Simulation summary

Formula	Symmetry	Method	Remark	Energy of mixing from Ti3Co3GeSi2 and Ti3Pt3GeSi2 in the P31m structure [meV/atom]
CoGePt₂Si₂Ti₃	Amm2	DFT-LDA	doubtful: it includes the strain energy of another functional's geometry	-0.571